Calculations on an O atom (of a hydroxyl; neighbours Zn at 2.06 Å (which has 4 O), In at 2.11 Å (5 O), Zn at 2.26 Å (5 O); H at 0.978 Å; 0.98 Å from the defect) at interstitial H (charge +1; as a hydroxyl; nearest metals Zn at 2.2 Å, Ga at 2.4 Å, Zn at 2.6 Å, Zn at 2.7 Å and In at 2.7 Å) in non-crystalline InGaZnO4 formed by cooling at 270 kelvin per picosecond (1 eV line broadening, absolute energy scale set by the measured peak of ZnO) with r²SCAN with half a core hole (remark: such values missed their lab check; a learned potential made the glass) yield an onset of the O K-edge absorption (where the cross-section reaches 0.25 Mb) of 532.92 eV, a centroid of the O K-edge absorption (over 528 to 548 eV) of 540.00 eV, a peak energy of the O K-edge absorption (1st of 3 peaks) of 536.6 eV, a peak energy of the O K-edge absorption (2nd of 3 peaks) of 538.8 eV and a peak energy of the O K-edge absorption (3rd of 3 peaks) of 542.0 eV.

Calculations on an O atom (of a hydroxyl; neighbours Ga at 1.90 Å (which has 4 O), Ga at 2.15 Å (6 O), In at 2.59 Å (5 O); H at 0.986 Å; 0.99 Å from the defect) at interstitial H (charge +1; as a hydroxyl; nearest metals Ga at 2.3 Å, Ga at 2.7 Å, In at 2.7 Å, Ga at 2.8 Å and Ga at 2.9 Å) in non-crystalline In-Ga oxide of metal composition In:Ga = 1:2 (1 eV line broadening, absolute energy scale set by the measured peak of ZnO) with r²SCAN with half a core hole (remark: such values missed their lab check; a learned potential made the glass; includes a lasting rearrangement of the glass) yield an onset of the O K-edge absorption (where the cross-section reaches 0.25 Mb) of 533.74 eV, a centroid of the O K-edge absorption (over 528 to 548 eV) of 540.42 eV and a peak energy of the O K-edge absorption (the only peak) of 540.9 eV.

Calculations on an O atom (neighbours Ga at 1.86 Å (which has 4 O), Zn at 1.95 Å (4 O), Zn at 1.97 Å (4 O), Zn at 2.00 Å (4 O)) in amorphous oxide with a metal composition of In:Ga:Zn = 1:1:2 (melt-quench model no. 7, without defects, 1 eV smearing, energy calibration from the experimental ZnO peak position) with r²SCAN with a full core hole (remark: such values missed their lab check; a learned potential made the glass) yield an onset of the O K-edge absorption (where the cross-section reaches 0.25 Mb) of 533.03 eV, a centroid of the O K-edge absorption (over 528 to 548 eV) of 539.18 eV, a peak energy of the O K-edge absorption (1st of 3 peaks) of 535.7 eV, a peak energy of the O K-edge absorption (2nd of 3 peaks) of 537.7 eV and a peak energy of the O K-edge absorption (3rd of 3 peaks) of 544.3 eV.

With LAK with a full core hole on r²SCAN geometries, we obtain for a hydroxyl's O at interstitial H (charge +1) in non-crystalline In-Zn oxide of metal composition In:Zn = 1:3 (remark: such values missed their lab check; a learned potential made the glass; some sites include a lasting rearrangement of the glass) an onset of the O K-edge absorption (where the cross-section reaches 0.25 Mb, with 1 eV broadening, calibrated to ZnO's measured peak, mean over the 8 sites where it's bonded to 1 In and 2 Zn) of 533.44 eV, an onset of the O K-edge absorption (where the cross-section reaches 0.25 Mb, with 1 eV broadening, calibrated to ZnO's measured peak, mean over the 12 sites where it's bonded to 3 Zn) of 533.60 eV, a centroid of the O K-edge absorption (over 528 to 548 eV, with 1 eV broadening, calibrated to ZnO's measured peak, mean over 31 sites) of 539.43 eV, a centroid of the O K-edge absorption (over 528 to 548 eV, with 1 eV broadening, calibrated to ZnO's measured peak, lowest of 31 sites) of 538.81 eV, a centroid of the O K-edge absorption (over 528 to 548 eV, with 1 eV broadening, calibrated to ZnO's measured peak, highest of 31 sites) of 540.07 eV and a scatter (1σ) of the centroid of the O K-edge absorption (over 31 sites) of 0.26 eV.